DFT results

| crystal | symmetry | functional | remark | result |
|---|---|---|---|---|
| ZrNb14W | Cmmm | DFT (r2SCAN) | - | CIELAB lightness L* 78; CIELAB red-green coordinate a* 2; b* (CIELAB color) -2; C* value in CIELAB color space 3 |
| RbAuZrTe3 | P21/m | r²SCAN+rVV10 | - | EFG Vzz (Rb) -2.04 ×10²¹ V/m²; rubidium electric field gradient (EFG) asymmetry parameter 0.46; Rb quadrupolar coupling magnitude 6.58 MHz; highest Rb NQR frequency 3.40 MHz; EFG Vzz (Zr) -4.98 ×10²¹ V/m²; zirconium electric field gradient (EFG) asymmetry parameter 0.17 |
| MnScInTe3 | P21/m | r²SCAN+rVV10 | - | effective mass of electrons 1.20 m_e |
| Mg4Se3S | R3m | r²SCAN+rVV10 | - | effective mass of holes in the a–b plane 1.3 m_e; mh* (∥ c) 36 m_e |
| C12H8O2N4 | C2/m | r²SCAN+rVV10 | - | conduction-band effective mass at 3° from the a axis 2.9 m_e; electron m* (∥ b) 5.1 m_e; electron effective mass in a direction tilted 3 degrees from the perpendicular to the ab plane 9.3 m_e |
| SrAg3Si | P4/nmm | DFT (r2SCAN) | - | 450 nm reflectance 60 %; 550 nm reflectance 63 %; 633 nm reflectance 58 %; 650 nm reflectance 57 % |
| TlPt2S3 | R-3m | r²SCAN shifted to the HSE06 gap + SOC | - | calculated absorption threshold measured from the band-gap energy 0.18 eV; photon energy at which the direct absorption coefficient reaches 10 μm⁻¹ 1.79 eV; α_direct at λ = 589 nm 37 per μm; maximum theoretical PV efficiency for a 0.5-micrometer-thick absorber (direct absorption only) 29.6 % |
| MgNiAl3 | P21/m | DFT (r2SCAN) | - | number of 3d electrons per nickel atom in filled states 9.0; barycentre of the filled part of the Ni 3d band referenced to the Fermi energy -2.50 eV; number of 3p electrons per aluminum atom in filled states 2.4; barycentre of the filled part of the Al 3p band referenced to the Fermi energy -3.73 eV |
| Sr2Au3Ga4Bi | P-4m2 | DFT (r2SCAN) | - | EFG Vzz (Sr) 2.67 ×10²¹ V/m²; strontium electric field gradient (EFG) asymmetry parameter 0.78; Sr quadrupolar coupling magnitude 19.7 MHz; highest Sr NQR frequency 3.11 MHz; EFG Vzz (Bi) -48.5 ×10²¹ V/m²; bismuth electric field gradient (EFG) asymmetry parameter 0.00 |
| RhNbO4 | Cmmm | DFT (r2SCAN) | - | average net Bader charge per Rh atom 1.51 e; average net Bader charge per Nb atom 2.85 e; average net Bader charge per O atom -1.09 e |
| C15H17NO4 | P-1 | r²SCAN+rVV10 shifted to the HSE06 gap | - | photon energy at which the direct absorption coefficient reaches 1 μm⁻¹ 4.02 eV; calculated absorption threshold measured from the band-gap energy 0.11 eV; photon energy at which the direct absorption coefficient reaches 10 μm⁻¹ 4.35 eV; α_direct at λ = 589 nm 0.00 per μm; maximum theoretical PV efficiency for a 0.5-micrometer-thick absorber (direct absorption only) 0.0 % |
| Pd7SnAs2 | I4/mmm | DFT (r2SCAN) | - | stiffness coefficient c11 200 GPa; stiffness coefficient c12 125 GPa; stiffness coefficient c13 139 GPa; stiffness coefficient c33 188 GPa; stiffness coefficient c44 58.8 GPa; stiffness coefficient c66 5.8 GPa |
| Fe7W(PO4)12 | P1 | r²SCAN+U | - | formation energy per atom -1.97 eV atom⁻¹ |
| CH4N4O2 | Fdd2 | r²SCAN + SOC | - | spin splitting of the valence band 0.00 meV; CB spin splitting 0.00 meV |
| KGaUCl6 | P-31c | r²SCAN+U | - | DOS effective mass md* of the conduction band 24 m_e; 300 K effective density of conduction-band states NC 3e+21 per cm³; energy separation to the next conduction band of the same spin 0.00 eV; E_CBM(opposite spin) − E_CBM 0.89 eV; hole effective mass 5.7 m_e; effective hole mass for density of states calculations 4.3 m_e |
| Ce2NCl2F | Ibam | hybrid DFT (HSE06) | - | maximum absolute site-projected moment within Ce spheres 0.94 μ_B |
| LaPd4Ag | F-43m | DFT (r2SCAN) | - | number of 4d electrons per silver atom in filled states 9.8; barycentre of the filled part of the Ag 4d band referenced to the Fermi energy -4.18 eV |
| BaPt4Ge4 | I4/m | DFT (r2SCAN) | - | CIELAB lightness L* 76; CIELAB red-green coordinate a* -3; b* (CIELAB color) -1; C* value in CIELAB color space 3 |
| Ba2PN3 | P-1 | DFT (r2SCAN) | - | band-gap shift per unit pressure 7.3 meV/GPa; calculated band-gap deformation potential dE_g/d ln V -0.58 eV; calculated direct-gap volume deformation potential aV -0.24 eV; inverse volume compressibility 79.4 GPa |
| MnSb2N4H8S4 | C2/c | r²SCAN+rVV10 shifted to the HSE06 gap | - | refractive index (589 nm, 24° from c) 2.37; refractive index along the b axis at 589 nm 2.48; index of refraction at 27° to the a-axis for a wavelength of 589 nm 2.71 |
| LaMg9Pd2 | I41/amd | DFT (r2SCAN) | - | imaginary part of the interband dielectric function at 3 eV 9.6; imaginary part of the interband dielectric function at 5 eV 2.8 |
| Sr3InGa3 | C2/m | DFT (r2SCAN) | - | shear modulus 23.1 GPa; elastic modulus 57.3 GPa; Poisson's ratio (μ) 0.24; density ρ 4.78 g/cm³; inverse volume compressibility 36.6 GPa; A^U 0.58 |
| Sr2RhZn4Ga3 | P-4m2 | DFT (r2SCAN) | - | Sr 4d projected DOS at the Fermi level (states/eV per Sr atom) 0.38; Rh 4d projected DOS at the Fermi level (states/eV per Rh atom) 0.77; Zn 3d projected DOS at the Fermi level (states/eV per Zn atom) 0.014; Ga 4s projected DOS at the Fermi level (states/eV per Ga atom) 0.044; Ga 4p projected DOS at the Fermi level (states/eV per Ga atom) 0.54 |
| Mn2Fe3 | C2/c | DFT (r2SCAN) | - | magnetic moment at the Mn site 3.61 μ_B |
| ZrTa2Ga4 | I4/mmm | DFT (r2SCAN) | metallic, and in good metals electrons carry most of the heat | κe (Wiedemann–Franz, 300 K) 19 W m⁻¹ K⁻¹; B/G ratio 1.69; longitudinal wave velocity 5.15 km s⁻¹; shear wave velocity 2.96 km s⁻¹; Debye-averaged speed of sound 3.29 km s⁻¹; TD 381 K; minimum phonon thermal conductivity 0.93 W m⁻¹ K⁻¹ |
| CuAl(SO4)2 | C2/m | DFT (r2SCAN) | - | band-gap shift per unit pressure -139 meV/GPa; calculated band-gap deformation potential dE_g/d ln V 3.05 eV; calculated direct-gap volume deformation potential aV 2.51 eV; inverse volume compressibility 22.0 GPa |
| Na2ZnGeO4 | Pc | DFT (r2SCAN) | - | splitting of the top two valence bands 0.00 eV |
| LaPtAl4 | Cmcm | DFT (r2SCAN) | - | width of the photon-energy range with hyperbolic dispersion 0.00 eV; mean imaginary part of the interband dielectric function from 800 to 2500 nm 38 |
| LiAg2UCl8 | P2/m | r²SCAN+rVV10 shifted to the HSE06 gap | - | index of refraction at 46° to the a-axis for a wavelength of 589 nm 2.42; refractive index (589 nm, 42° from c) 2.47; refractive index along the b axis at 589 nm 2.50 |
| Ta14WMo | P4/mmm | DFT (r2SCAN) | - | 450 nm reflectance 45 %; 550 nm reflectance 42 %; 633 nm reflectance 46 %; 650 nm reflectance 48 % |
| Gd3ONS2 | C2/m | DFT (r2SCAN) | - | electron m* (∥ b) 0.43 m_e; effective mass of electrons normal to the (100) plane 6.2 m_e; electron mass parallel to the c-axis 20 m_e |
| Y2RhPdGa4 | Amm2 | DFT (r2SCAN) | - | unscreened plasma frequency 4.33 eV; rms electron group velocity at EF 5.02 ×10⁵ m/s; ρ·λ 14.3 ×10⁻¹⁶ Ω m²; smallest principal plasma frequency 3.60 eV; maximum plasma energy ħω_p 4.96 eV; product of resistivity and electron mean free path along the most favourable axis 10.9 ×10⁻¹⁶ Ω m² |